Calculated properties

Task: estimate the DFT-r2SCAN result for ScAgAl [P-62c].
Answer: D(E) averaged from about 0.4 eV below to about 0.4 eV above EF 0.446 states/eV per atom